First-principles data

Task: estimate the r²SCAN result for a lithium interstitial defect neighboring an indium-for-hafnium substitution in baddeleyite-type HfO2 (in the q = 0 charge state).
Answer: average net Bader charge of 3 oxygen atoms at a distance of 1.8 Å from the defect centre -1.34 e, q_Bader(O) for one atom 2.4 Å from the defect center -1.34 e, q_Bader(O) for one atom 2.8 Å from the defect center -1.35 e, average net Bader charge of 2 oxygen atoms at a distance of 2.9 Å from the defect centre -1.31 e, q_Bader(O) for one atom 3.0 Å from the defect center -1.33 e and q_Bader(Hf) for one atom 3.0 Å from the defect center 2.64 e